First-principles data

Crystal; Case; Functional; Remark; Result
a shorted capacitor of polar (Pca21) Hf0.5Zr0.5O2 (111) between Rh(111) electrodes; 6 cation planes thick, ordered alloy, fcc Rh strained to fit the film, abrupt single-domain model, polarization counted from cubic fluorite, with 1/2 O removed and 1/2 F added for each outermost cation at its top interface, polarized away from the top interface; PBEsol on r2SCAN+rVV10 geometries; "not checked against measurements; includes any change in the interface's reconstruction"; energy change from the stoichiometric interface (relative to O2 and F2 at 0 K, uncorrected) -0.28 eV per O replaced
ferroelectric o-phase (Pca21) HfO2 (001) layer between two grounded Ti-terminated TiN (111) contacts; 8 cation planes thick, rock-salt TiN strained to fit the film, abrupt single-domain model, polarization counted from cubic fluorite, with 1/2 O removed and 1/2 N added for each outermost cation at its top interface, polarized away from the top interface; r2SCAN+rVV10; "not checked against measurements; includes any change in the interface's reconstruction"; energy change from the stoichiometric interface (relative to O2 and N2 at 0 K, uncorrected) 1.92 eV per O replaced